Calculated properties

Compound  Symmetry  System  Functional  Remark  Result
In4SnS8  R3m  -  r2SCAN  -  powder d 23.2 pm/V; largest d with pump and harmonic polarised alike 43.2 pm/V; Miller ratio 0.139 pm/V
cubic Cu3CrS4  #215  absolute temperature 600 K  r2SCAN  -  median free path (heat carriers) 47 nm; median speed (heat carriers) 2.1 km/s; median lifetime (heat carriers) 21 ps
half-Heusler MgCuBi  #216  valence-band holes  r²SCAN + spin-orbit coupling  The undoped crystal's own electrons and holes change the coefficient by 10 μV/K or more up to 10²¹ per cm³ at 300 K, up to 10²¹ at 600 K and up to 10²¹ at 900 K, and the second set's often at heavier doping and lower temperature too. Those values, of which some even have their sign reversed, hang on the overlap, and on giving electrons and holes the same relaxation time. r2SCAN can close a real gap. HSE06 gives these bands no gap  Seebeck coefficient at 900 K (doping 1e+18 per cm³) -10 μV/K; Seebeck coefficient at 900 K (doping 1e+19 per cm³) -10 μV/K; Seebeck coefficient at 900 K (doping 1e+20 per cm³) -9 μV/K; Seebeck coefficient at 900 K (doping 1e+21 per cm³) -1 μV/K
Ca3HfZr2N6  C2/m  at 600 K  r2SCAN  -  frequency below which heat is carried in 100 nm grains (50%) 162 cm-1; frequency below which heat is carried in 100 nm grains (90%) 369 cm-1